Compound, Case, Method, Remark, Quadrupole coupling constant C_Q of ¹¹⁵In [MHz]
low-density a-InGaZnO₄ (ρ = 4.75 g/cm³), "In atom (bonded to 4 O; to 5 O without the defect; 2.49 Å from the defect) at an O vacancy (charge +2; the missing O was bonded to 2 In and 1 Ga; nearest metals In at 1.9 Å, In at 2.5 Å, Ga at 2.7 Å, Ga at 3.4 Å and In at 3.8 Å)", LAK on r2SCAN geometries, "such values missed their lab check, which had only other elements; a learned potential made the glass", -198